At the r²SCAN+rVV10 level, the reaction C2H4(g) → C2H4* (addition to dangling bonds; one C atom bonds to the bare site) at a bare C atom on otherwise H-passivated C(110) diamond surface (neighbouring C site occupied by H, cell area 1.07 nm²) shows a R(C-C) in the transition-state geometry, new bond of 2.12 angstrom and a lower bound on the imaginary frequency of the transition state of 428 cm⁻¹.